First-principles data

According to AM05, TaSiC2 in P63mc has a formation energy from the elements of 0.13 eV atom⁻¹.

At the GGA-PBEsol level, Li8TiO6 in R-3 shows a formation energy from the elements of -2.23 eV atom⁻¹.

According to PET-MAD-S 1.6 (machine-learned potential), BeAuSb in P63mc has a formation energy from the elements of 0.06 eV atom⁻¹.

At the optB86b-vdW level, Zn2HfSiO6 in R3 (remark: doubtful: it includes the strain energy of another functional's geometry) shows a formation energy from the elements of -2.56 eV atom⁻¹.

At the LAK level, ordered Sn0.125Si0.875 in Amm2 (remark: doubtful: it includes the strain energy of another functional's geometry) shows a formation energy from the elements of 0.11 eV atom⁻¹.

According to MS2, GeSc2Se2Te2 in C2 (remark: doubtful: it includes the strain energy of another functional's geometry) has a formation energy from the elements of -1.04 eV atom⁻¹.

According to PET-MAD-S 1.6 (machine-learned potential), Ba3S2Se in P-6m2 has a formation energy from the elements of -2.40 eV atom⁻¹.

According to TPSS, Al2In3As2Sb3 in Imm2 (remark: doubtful: it includes the strain energy of another functional's geometry) has a formation energy from the elements of -0.15 eV atom⁻¹.